{"formula": "manganese tin oxide MnSnO4", "sg": "Cmmm", "xc": "r²SCAN+U shifted to the HSE06 gap", "refractive index at 589 nm (along a)": 2.41, "refractive index at 589 nm (along b)": 2.35, "refractive index at 589 nm (along c)": 2.66}
{"formula": "tungsten oxide WO2", "sg": "P4_2/mnm", "xc": "HSE06", "sizes of the largest moments within atomic spheres (W) [μB]": 0.98}
{"formula": "Y2Pd5Cu2Zn", "sg": "P4/mbm", "xc": "r²SCAN", "electrons per atom (filled shells, Zn 3d)": 10, "band centre from the Fermi level (filled shells, Zn 3d) [eV]": -7.13}
{"formula": "intermetallic Zr3Ni8Ga", "sg": "R3m", "xc": "r²SCAN", "electrons per atom (filled shells, Zr 4d)": 3.2, "band centre from the Fermi level (filled shells, Zr 4d) [eV]": -2.83, "electrons per atom (filled shells, Ni 3d)": 8.8, "band centre from the Fermi level (filled shells, Ni 3d) [eV]": -2.25, "electrons per atom (filled shells, Ga 4s)": 1.3, "band centre from the Fermi level (filled shells, Ga 4s) [eV]": -7.19}
{"formula": "Sn3Se3S", "sg": "Cmcm", "xc": "r²SCAN+rVV10", "calculated band gap [eV]": 0.00}
{"formula": "intermetallic MnPd3", "sg": "I4/mmm", "xc": "r²SCAN", "shear modulus [GPa]": 53.1, "Young's modulus [GPa]": 143, "Poisson ratio": 0.35, "density [g/cm³]": 10.4, "hydrostatic bulk modulus [GPa]": 159, "universal anisotropy index": 1.6}
{"formula": "scandium hafnium silver nitride Sc2HfAgN", "sg": "P4/mmm", "xc": "r²SCAN", "remark": "metallic, and in good metals electrons carry most of the heat", "bulk over shear modulus": 1.58, "longitudinal sound speed [km/s]": 5.68, "transverse sound speed [km/s]": 3.33, "mean sound speed [km/s]": 3.69, "Debye temperature [K]": 427, "minimum lattice thermal conductivity [W/(m K)]": 1.0}
{"formula": "silver palladium selenide AgPd4Se8", "sg": "F-43m", "xc": "r²SCAN", "calculated band gap [eV]": 0.00}
{"formula": "calcium magnesium vanadium oxide CaMg4V3O12", "sg": "Cc", "xc": "r²SCAN+U", "electron mass (at 7° from c) [m_e]": 35}
{"formula": "ZrCu5", "sg": "F-43m", "xc": "r²SCAN", "mean Bader charge (Zr) [e]": 1.66, "mean Bader charge (Cu) [e]": -0.33}
{"formula": "Hf3B3C", "sg": "Cmcm", "xc": "r²SCAN", "unscreened plasma energy of free electrons [eV]": 3.43, "least unscreened plasma energy over polarisations [eV]": 2.30, "lowest plasmon [eV]": 21.46, "sunlight absorbed by an opaque piece [%]": 50, "daylight through a 10 nm film [%]": 25, "width of hyperbolic range [eV]": 0.00}
{"formula": "Rb3ScAs2O8", "sg": "P-3m1", "xc": "r²SCAN shifted to the HSE06 gap", "refractive index at long wavelengths": 1.70, "electronic permittivity": 2.88, "refractive index at 589 nm": 1.72, "birefringence at long wavelengths": 0.007, "birefringence at 589 nm": 0.007, "Abbe number": 50}